Within r²SCAN, ordered NaMnP0.25As0.75 (No. 99) (remark: doubtful: it includes the strain energy of another functional's geometry) is found to have a ΔEf of -0.67 eV per atom.
Within rSCAN, Ge2SbGaTe5 (No. 156) (remark: doubtful: it includes the strain energy of another functional's geometry) is found to have a ΔEf of -0.08 eV per atom.
In experiments on ZnTe (F-43m), the formation enthalpy is -120 kJ/mol (zincblende (B3), 298 K). ZnTe (F-43m) was studied in PET-MAD-S 1.6 (machine-learned potential), where its ΔEf equals -0.60 eV per atom.
Within MS2, CaMn4O8 (R-3m) (remark: doubtful: it includes the strain energy of another functional's geometry) is found to have a ΔEf of -2.24 eV per atom.
molybdenum manganese boride (MoMnB4) (No. 47) was studied in PET-OMat-S (machine-learned potential), where its ΔEf equals -0.27 eV per atom.
Within GGA-PBEsol, Sr2Pd2Mg (C2/c) is found to have a ΔEf of -0.55 eV per atom.
Within r²SCAN, Hg6S5Se (P3m1) (remark: doubtful: it includes the strain energy of another functional's geometry) is found to have a ΔEf of -0.19 eV per atom.
iron lead tantalum oxide (FePb2TaO6) (No. 225) was studied in GGA-PBEsol, where its ΔEf equals -1.81 eV per atom.
Within rev-vdW-DF2, hafnium aluminum carbide (Hf3Al3C5) (No. 194) (remark: doubtful: it includes the strain energy of another functional's geometry) is found to have a ΔEf of -0.70 eV per atom.
Within r²SCAN+D3(BJ), In3PAs2 (C2) (C2 order with 50% unlike pairs) (remark: doubtful: it includes the strain energy of another functional's geometry) is found to have a ΔEf of -0.37 eV per atom.
Within r²SCAN, CuBiSCl2 (Cmcm) (remark: doubtful: it includes the strain energy of another functional's geometry) is found to have a ΔEf of -0.74 eV per atom.
When SiC (P63mc) is measured, the formation enthalpy is -65.2 kJ/mol (6H, 298 K). 6H-SiC (No. 186) was studied in RPBE (remark: doubtful: it includes the strain energy of another functional's geometry), where its ΔEf equals -0.23 eV per atom.
Within PET-OMat-S (machine-learned potential), MnZn (Pm-3m) is found to have a ΔEf of 0.04 eV per atom.
Within PET-OMAD-S (machine-learned potential), cadmium mercury telluride (Cd6HgTe7) (No. 160) is found to have a ΔEf of -0.34 eV per atom.
tungsten selenide (WSe3) (No. 191) was studied in PBE+D3(BJ), where its ΔEf equals 0.27 eV per atom.
B4N3Sb (No. 187) was studied in rev-vdW-DF2, where its ΔEf equals 1.17 eV per atom.